Computed values

We ran PBEsol+D3(BJ) on Ag2In2SeTe3 (space group C2) and found that its calculated band gap Eg is 0.00 eV.

We ran MS-PBEl on a (010) slab of Ba2SiO2S2 (space group P2_1/m) (15.1-Å-thick slab) and found that its calculated band gap Eg is 3.81 eV.

When a (001) slab of BaAgI3 (space group C2/m) (15.2-Å-thick slab) is calculated with DFT (PBEsol), the calculated band gap Eg is 2.65 eV.

We ran HSE06 hybrid DFT on a (10-10) slab of Au2In6Sn (space group P-3m1) (16.1-Å-thick slab) and found that its calculated band gap Eg is 0.00 eV.

When Pb4SeS3 (space group Cmmm) is calculated with B1WC, the calculated band gap Eg is 0.93 eV.

When a (100) slab of Ti2CoIn (space group C2/m) (6.2-Å-thick slab) is calculated with HSEsol, the calculated band gap Eg is 0.00 eV.

We ran BEEF-vdW on the (100) surface of Mg3MnO4 (space group I4/mmm) (10.6 Å film) (remark: not the ground state) and found that its calculated band gap Eg is 0.00 eV.

When the (001) surface of Pt7Ag4 (space group C2/m) (13.4 Å film) is calculated with HSE06 hybrid DFT, the calculated band gap Eg is 0.00 eV.

When a (100) slab of Mg3SSe2 (space group Immm) (7.6-Å-thick slab) is calculated with DFT (PBEsol), the calculated band gap Eg is 1.44 eV.

We ran HISS on a (010) slab of Mg4La2PtPd (space group Amm2) (4.3-Å-thick slab) and found that its calculated band gap Eg is 0.00 eV.

We ran DFT-LDA on Nb3Te2Se4 (space group P1) and found that its calculated band gap Eg is 0.00 eV.

When Ba3Au4Cu2 (space group C2/m) is calculated with HSE06 hybrid DFT, the calculated band gap Eg is 0.00 eV.

We ran HSE06 hybrid DFT on a (110) slab of Zr3PtN (space group Cmcm) (12.8-Å-thick slab) and found that its calculated band gap Eg is 0.00 eV.

We ran HSE06 hybrid DFT on a (101) slab of V3CoNi2 (space group P4/mmm) (9.8-Å-thick slab) and found that its calculated band gap Eg is 0.00 eV.

We ran r2SCAN meta-GGA on the (11-20) surface of MgPbF6 (space group R-3) (5.3 Å film) and found that its calculated band gap Eg is 3.29 eV.

We ran r²SCAN0 on Ga3AlP3As (space group Pm) and found that its calculated band gap Eg is 2.86 eV.

We ran DFT (PBEsol) on the (0001) surface of RuIr3 (space group P63/mmc) (10.9 Å film) and found that its calculated band gap Eg is 0.00 eV.

When InSbS (space group C2/m) is calculated with rVV10, the calculated band gap Eg is 0.54 eV.

When YBi3Mo4N12 (space group C2) is calculated with WC, the calculated band gap Eg is 1.04 eV.

We ran HSE06 hybrid DFT on the (100) surface of AgZn2BO4 (space group I-42m) (11.8 Å film) and found that its calculated band gap Eg is 2.13 eV.

We ran HSE06 hybrid DFT on the (010) surface of YScGe2 (space group Pmc21) (5.6 Å film) and found that its calculated band gap Eg is 0.00 eV.

We ran HSEsol on the (11-20) surface of MgV4GaC2 (space group P-6m2) (4.4 Å film) and found that its calculated band gap Eg is 0.00 eV.

We ran HISS on a (100) slab of Mg2HgZn2Te5 (space group Imm2) (8.9-Å-thick slab) and found that its calculated band gap Eg is 2.83 eV.

When Pt2AuGa2 (space group P4/mbm) is calculated with HSE06 hybrid DFT, the calculated band gap Eg is 0.00 eV.

We ran HSE06 hybrid DFT on a (110) slab of TiNb3 (space group Fm-3m) (13.8-Å-thick slab) and found that its calculated band gap Eg is 0.00 eV.

We ran DFT-LDA on a (110) slab of Ti4CO (space group I4_1md) (7.4-Å-thick slab) and found that its calculated band gap Eg is 0.00 eV.

We ran HSE06 hybrid DFT on LuBiO3 (space group Pnma) and found that its calculated band gap Eg is 4.00 eV.

We ran evGW0@r²SCAN on Ti4Ni3PtGe4 (space group P-43m) and found that its calculated band gap Eg is 0.82 eV.

We ran DFT (PBEsol) on a (001) slab of Ru4Ni3 (space group C2/m) (15.2-Å-thick slab) and found that its calculated band gap Eg is 0.00 eV.

When V5GaAl2 (space group I4/mmm) is calculated with HISS, the calculated band gap Eg is 0.00 eV.

We ran DFT (PBEsol) on CsBF4 (space group Pnma) and found that its calculated band gap Eg is 7.80 eV.

When the (010) surface of Al5P2As2Sb (space group Cm) (8.0 Å film) is calculated with HSE06 hybrid DFT, the calculated band gap Eg is 1.74 eV.